Q: What does r²SCAN+U ΔSCF estimate give for F6KRbSi (space group F-43m, #216) (site: Rb)?
A: The predicted position of the Eu(II) 5d state below the host CB edge is 0.62 eV.